Calculated properties

When Au3AgCu2 in P4/mmm (on the lattice of Pd3AgCu2) is calculated with DFT (PBEsol) (remark: doubtful), the free-carrier plasma energy in the c direction is 8.020 eV.
When Sc<sub>2</sub>CuAl<sub>3</sub> in P-6m2 is calculated with DFT (PBEsol) (remark: doubtful), the free-carrier plasma energy in the c direction is 4.592 eV.
When SrSi<sub>2</sub> in P6<sub>3</sub>/mmc is calculated with DFT (PBEsol) (remark: doubtful), the free-carrier plasma energy in the c direction is 3.618 eV.
We ran r2SCAN meta-GGA on BaPdAlGa in R3m (remark: doubtful) and found that its free-carrier plasma energy in the c direction is 2.966 eV and its ρ<sub>0</sub> × λ (∥ c) is 17.95 10⁻¹⁶ Ω m².